Calculated properties

r²SCAN+SOC gives Ti<sub>6</sub>RuRh (I4/mmm) a heat of formation of -0.43 eV/atom. HSE06 hybrid DFT gives NbPt<sub>3</sub> (Pm-3m) (+1.5% strain along the [001] axis, no transverse cell relaxation) a density of states within about 0.2 eV of the Fermi energy of 1.105 states/eV per atom and a ⟨v<sub>F</sub>⟩ of 3.029 10⁵ m/s. DFT (PBEsol) predicts that U2RuGa8 (P4/mmm) (+2.4% uniaxial strain along [001], other dimensions held) (remark: not the ground state; doubtful) has a maximum local spin moment of 1.654 μB. GW (G₀W₀@r²SCAN) predicts that MgBePbSiAs<sub>4</sub> (C2) has a computed minimum direct band gap of 0.728 eV. r2SCAN meta-GGA gives SrTaF<sub>7</sub> (P2<sub>1</sub>/m) a hole effective mass m<sub>h</sub>* harmonically averaged over directions of 4.018 m₀. r2SCAN meta-GGA gives Zr3MoRu2Si3 (Amm2) (-0.5% uniaxial strain along [001]) a computed E<sub>g</sub> of 0.00 eV. HSE06+D3 predicts that PtS<sub>2</sub> (R-3m) (under 6 GPa) has a volume change of -10.94 %. r2SCAN meta-GGA gives TiAg<sub>6</sub>Al (Pmm2) an optical reflectance for 589 nm light of 62.39 %, a refractive index n (λ = 589 nm) of 3.373, an optical constant k at λ = 589 nm of 4.093, a refractive index n (λ = 193 nm) of 1.115 and an optical constant k at λ = 193 nm of 1.722. r2SCAN meta-GGA gives Nb (Im-3m) (+1.6% biaxial strain in the (110) plane) a computed E<sub>g</sub> of 0.00 eV. Experiment gives unstrained Nb (Im-3m) a band gap of 0 eV (a metal, no gap). r2SCAN meta-GGA predicts that K<sub>2</sub>Au<sub>2</sub>ZrTe<sub>4</sub> (C2) has an average electron effective mass of 2.92 m₀. MACE-MPA-0 (machine-learned potential) gives VTi<sub>2</sub>Si<sub>2</sub>C<sub>5</sub> (P3m1) (-1.5% (11-20) biaxial strain) an average volume per atom of 11.5 Å³ per atom. SCAN predicts that Al<sub>3</sub>B<sub>2</sub>P<sub>5</sub> (I-4m2) has a hole effective mass m<sub>h</sub>* harmonically averaged over directions of 0.395 m₀.